Within HSE06, hexagonal LiRaAs (P63/mmc) is found to have a calculated minimum direct band gap of 1.30 eV. Within r²SCAN+D4, triclinic C3H4O2Se (P1) is found to have a formation energy from the elements of -0.36 eV per atom.